Calculated properties

* uncovered (0001) face of ruthenium, surface Ru atom (bonded to 9 Ru, and to N and C of the adsorbate; 0.1 Å above the adsorbate-free surface's top heavy atom; one of 2 alike) beside intact adsorbed 1,2,4-triazole, surface concentration Γ = 0.99 nm⁻²: r2SCAN on r2SCAN+rVV10 geometries Ru Bader charge (ground state) 0.12 e, Bader charge on core-ionised Ru, counting the hole's positive charge -0.17 e, max–min spread in initial-state Ru 3d5/2 chemical shifts among like atoms 0.07 eV